Computed values

We ran LDA on TiO2 in the rutile structure ((110) film at -1% biaxial strain, space group Cmmm, the ideal rutile cell's axes a ≤ b, single domain at 0 K and fixed strain) (remark: the same calculation in r2SCAN+rVV10 missed its lab check; its symmetry isn't settled; undoped rutile TiO2 comes out much too soft) and found that its relative permittivity normal to the film between −1 and +1 MV/cm is 202, its P_ind normal to the film (E = 1 MV/cm) is 17.84 μC/cm² and its stored energy density U (E = 1 MV/cm, out of plane) is 7.35 J/cm³.